Calculated properties

r2SCAN+rVV10 run on Pb2SeO4F2 (C2/c), (001) surface, 8.3 Å film finished: conduction band minimum below the vacuum level = 2.3 eV
MVS run on K2CdSnS4 (I-42m), (100) surface, 15.4 Å film finished: conduction band minimum below the vacuum level = 3.2 eV
PBEsol run on Ba3Cu2O5, (010) film, about 8 Å thick (on the ordered crystal's own axes), with Ca for the outermost Ba finished: conduction band minimum below the vacuum level = 3.5 eV
PBEsol run on rhombohedral LiAuH2 (lithium gold hydride) (R-3m, no. 166), (11-20) surface plane, 14.1 Å thick finished: conduction band minimum below the vacuum level = 4.2 eV